Calculated properties

ordered Hf0.5Ti0.5Ag5 in I4/mmm, tetragonal, +1% uniaxial strain along [001], other dimensions held | r²SCAN | near-Fermi-level density of states (DOS, window half-width ≈ 0.4 eV): 0.555 states/eV per atom | E_strain: 0.808 meV atom⁻¹ | uniaxial normal stress (compression negative): 1.299 GPa
Ag3Ni5Sn4Zr4 in P-43m, cubic, on the lattice of Zr4Ag3Pd5Sn4 | GGA-PBEsol | near-Fermi-level density of states (DOS, window half-width ≈ 0.4 eV): 0.424 states/eV per atom
MnSnSe4 in P2/m, spins up-down-up-down | r²SCAN+rVV10 | near-Fermi-level density of states (DOS, window half-width ≈ 0.4 eV): 0.226 states/eV per atom | maximum local spin moment: 3.275 Bohr magnetons
MgNi2Te3 in P6322, hexagonal, +1.6% biaxial strain in the (0001) plane | HSE | near-Fermi-level density of states (DOS, window half-width ≈ 0.4 eV): 0.420 states/eV per atom | E_strain: 3.651 meV atom⁻¹ | average in-plane stress (σxx + σyy)/2 (tensile > 0): 1.803 GPa
Cu3In3Ni2Pd4 in P3m1, trigonal, at 9 GPa | GGA-PBEsol (remark: doubtful: the average over energy may be far from the value at the Fermi level itself, and can even change the other way) | near-Fermi-level density of states (DOS, window half-width ≈ 0.4 eV): 0.510 states/eV per atom
NbSe8Sn2Ti in P3m1, trigonal, -2% biaxial strain in the (0001) plane | r²SCAN+rVV10 | near-Fermi-level density of states (DOS, window half-width ≈ 0.4 eV): 0.265 states/eV per atom | E_strain: 9.191 meV atom⁻¹ | average in-plane stress (σxx + σyy)/2 (tensile > 0): -3.129 GPa
C4H12AuN2O6 in C2/c, monoclinic, on the lattice of C4H12CuN2O6 | r²SCAN+D3(BJ) | near-Fermi-level density of states (DOS, window half-width ≈ 0.4 eV): 0.111 states/eV per atom
GaMgPd4Zn2 in Cmmm, orthorhombic, at 8 GPa | r²SCAN | near-Fermi-level density of states (DOS, window half-width ≈ 0.4 eV): 0.282 states/eV per atom
Al3La4 in R-3, rhombohedral | r²SCAN+SOC | near-Fermi-level density of states (DOS, window half-width ≈ 0.4 eV): 0.915 states/eV per atom
Pb2Ta in Fddd, orthorhombic, on the lattice of TaSn2 | vdW-DF-cx | near-Fermi-level density of states (DOS, window half-width ≈ 0.4 eV): 0.494 states/eV per atom
MgRhRuZr in P-42m, tetragonal | HSE | near-Fermi-level density of states (DOS, window half-width ≈ 0.4 eV): 0.384 states/eV per atom
La2NiSn in Pnma, orthorhombic | GGA-PBEsol | near-Fermi-level density of states (DOS, window half-width ≈ 0.4 eV): 0.826 states/eV per atom | isotropic shear modulus μ (Hill approximation): 23.87 GPa | E_VRH: 62.84 GPa | Voigt-Reuss-Hill Poisson ratio ν_VRH: 0.316 | polycrystalline longitudinal elastic wave velocity vl: 3.552 km s⁻¹ | transverse elastic wave velocity in the polycrystal: 1.841 km s⁻¹
Ba4Zn6TlInSn8 in I-42m | r²SCAN+SOC (remark: doubtful) | near-Fermi-level density of states (DOS, window half-width ≈ 0.4 eV): 0.224 states/eV per atom
Al4CoNb2 in Cm, monoclinic, spins alternating (110) planes | r²SCAN | near-Fermi-level density of states (DOS, window half-width ≈ 0.4 eV): 0.368 states/eV per atom | maximum local spin moment: 1.577 Bohr magnetons | relative energy (reference: run with ferromagnetic initial moments): -22.61 meV per Co atom
ordered Sr1.5Ca0.5Au3Ag in F222, orthorhombic, at 2 GPa | GGA-PBEsol | near-Fermi-level density of states (DOS, window half-width ≈ 0.4 eV): 0.344 states/eV per atom
FeGaHfPd in I-4m2, tetragonal, +1.2% shear strain between [001] and [110] | MGGAC | near-Fermi-level density of states (DOS, window half-width ≈ 0.4 eV): 0.525 states/eV per atom | maximum local spin moment: 1.917 Bohr magnetons